| Formula | Space group | Case | Method | Bulk modulus [GPa] | observed |
|---|---|---|---|---|---|
| CaRh2O4 | Pnma | - | r2SCAN meta-GGA | 203 | - |
| Ti7C2O3N2 | R-3m | - | r2SCAN meta-GGA | 248 | - |
| CaAuZn2Al4 | P4/mmm | - | r2SCAN meta-GGA | 80 | - |
| cesium nitrate | Pmmn | - | r2SCAN meta-GGA | 20 | CsNO3 (P31): bulk modulus = 19.2 GPa |
| LiGaSi2N4 | I-4 | - | r2SCAN meta-GGA | 198 | - |
| TiIr | P4/mmm | - | r2SCAN meta-GGA | 246 | - |
| TiTaV2C4 | I4/mmm | - | r2SCAN meta-GGA | 306 | - |
| LiGa2BrCl6 | Cc | - | r2SCAN+rVV10 | 8 | - |
| K2PdTeO5 | P21/m | - | r2SCAN meta-GGA | 38 | - |
| ReRu2B3 | I41md | - | r2SCAN meta-GGA | 335 | - |
| TiNiCu | I4mm | - | r2SCAN meta-GGA | 175 | - |
| LuAu2Cd | Fm-3m | - | r2SCAN meta-GGA | 107 | - |
| Fe2VSb3O12 | I41md | - | r2SCAN+U | 210 | - |
| Ni6Si2B | P-62m | - | r2SCAN meta-GGA | 235 | - |
| Cu2ZrCl6 | P-3 | - | r2SCAN meta-GGA | 12 | - |
| UGa2Al | P4/mmm | - | r2SCAN meta-GGA | 92 | - |
| Sr2GeSe4 | Ama2 | - | r2SCAN+rVV10 | 34 | - |
| gold pentafluoride | C2/c | - | r2SCAN+rVV10 | 26 | - |
| manganese(III) arsenate | Cmmm | - | r2SCAN+U | 169 | - |
| Mn2BeSi3 | I41md | - | r2SCAN meta-GGA | 221 | - |
| Ga2Zr4NbN3 | R3m | - | DFT (PBE) | 167 | - |
| CoNiH2 | P4/mmm | treated as non-magnetic | r2SCAN meta-GGA | 236 | - |
| sodium plumbate | Immm | - | r2SCAN meta-GGA | 84 | - |
| RbKBiAs | P212121 | - | r2SCAN+rVV10 | 17 | - |
| SrCaCu2O4 | P4/mmm | - | r2SCAN+rVV10 | 136 | - |
| GdAu6Si2 | I4/mmm | - | DFT (PBE) | 118 | - |
| NaTlO2 | R-3m | - | r2SCAN+rVV10 | 92 | - |
| barium zinc fluoride | Cmcm | - | r2SCAN+rVV10 | 72 | - |
| Rb2Mo8O25 | C2/m | - | r2SCAN+rVV10 | 46 | - |
| GdHfN2 | R-3m | - | DFT (PBE) | 202 | - |
| HoNbRu4Ge2 | I41/amd | - | DFT (PBE) | 196 | - |
| HfAs2 | Pnma | - | r2SCAN meta-GGA | 122 | - |